DFT results

dissociative electron attachment to gas-phase SiFClBrI yielding SiClBrI⁻ + F by CCSD(T)//ωB97X-D3(BJ) (remark: not checked against measurements) -> thermodynamic threshold (T = 0 K) 3.30 eV
the gas-phase dissociative ionization e⁻ + Hf(OiPr) → Hf + OiPr⁺ (rearranged) + 2 e⁻ by CCSD(T)//ωB97X-D3(BJ) (remark: not checked against measurements; an atom's spin-orbit lowering may be too small) -> thermodynamic threshold (T = 0 K) 11.10 eV
the gas-phase ion-pair formation e⁻ + SeMeBr → SeBr⁻ + CH3⁺ + e⁻ by r2SCAN-D4//ωB97X-D3(BJ) (remark: not checked against measurements) -> thermodynamic threshold (T = 0 K) 10.16 eV
gas-phase dissociative electron attachment e⁻ + HfCp2Br → HfCp2 + Br⁻ by B2GP-PLYP-D3(BJ)//ωB97X-D3(BJ) (remark: not checked against measurements; a ground state's spin is unsure) -> thermodynamic threshold (T = 0 K) 1.67 eV
gas-phase dissociative electron attachment e⁻ + MoOCl(OEt) → MoO(OEt)⁻ + Cl by ωB97M-V//ωB97X-D3(BJ) (remark: not checked against measurements) -> thermodynamic threshold (T = 0 K) 3.32 eV
gas-phase dissociative ionization e⁻ + SiMe2I2 → SiMeI2⁺ + CH3 + 2 e⁻ by ωB97M-V//ωB97X-D3(BJ) (remark: not checked against measurements) -> thermodynamic threshold (T = 0 K) 10.76 eV
gas-phase dissociative electron attachment e⁻ + Si(nPr)F2 → SiF2⁻ + nPr by B2GP-PLYP-D3(BJ)//ωB97X-D3(BJ) (remark: not checked against measurements) -> thermodynamic threshold (T = 0 K) 1.37 eV
gas-phase dissociative ionization e⁻ + IrCp(NCMe) → IrCp⁺ + MeCN + 2 e⁻, NCMe: acetonitrile by r2SCAN-D4//ωB97X-D3(BJ) (remark: not checked against measurements) -> thermodynamic threshold (T = 0 K) 8.60 eV
gas-phase dissociative electron attachment e⁻ + Ta(vinyl)Cl4 → Ta(vinyl)Cl3 + Cl⁻ by PBE0-D3(BJ)//ωB97X-D3(BJ) (remark: not checked against measurements) -> thermodynamic threshold (T = 0 K) 0.21 eV
the gas-phase dissociative electron attachment e⁻ + GaH(OMe)2 → GaH(OMe) + OCH3⁻ by CCSD(T)//ωB97X-D3(BJ) (remark: not checked against measurements) -> thermodynamic threshold (T = 0 K) 2.46 eV
dissociative electron attachment to gas-phase IrO₂Cl₂ yielding Cl⁻ and IrO₂Cl by CCSD(T)//ωB97X-D3(BJ) (remark: not checked against measurements; some of this molecule's thresholds have a large triples correction) -> thermodynamic threshold (T = 0 K) -2.41 eV
gas-phase dissociative electron attachment e⁻ + SnMe3(OAc) → SnMe2(OAc)⁻ (rearranged) + CH3 by ωB97M-V//ωB97X-D3(BJ) (remark: not checked against measurements) -> thermodynamic threshold (T = 0 K) 0.79 eV
the gas-phase dissociative electron attachment e⁻ + Si(OH)3(OMe) → Si(OH)3 + OCH3⁻ by B2GP-PLYP-D3(BJ)//ωB97X-D3(BJ) (remark: not checked against measurements) -> thermodynamic threshold (T = 0 K) 3.80 eV
the gas-phase dissociative ionization e⁻ + GeCl2(NMe2) → GeCl(NMe2)⁺ + Cl + 2 e⁻ by ωB97M-V//ωB97X-D3(BJ) (remark: not checked against measurements) -> thermodynamic threshold (T = 0 K) 10.27 eV
the gas-phase ion-pair formation e⁻ + CdCl → Cd⁺ + Cl⁻ + e⁻ by B2GP-PLYP-D3(BJ)//ωB97X-D3(BJ) (remark: not checked against measurements) -> thermodynamic threshold (T = 0 K) 7.18 eV
gas-phase dissociative electron attachment e⁻ + AlMe2(Me-amd) → AlMe2 + Me-amd⁻, Me-amd: N,N'-dimethylacetamidinato by ωB97M-V//ωB97X-D3(BJ) (remark: not checked against measurements) -> thermodynamic threshold (T = 0 K) 3.52 eV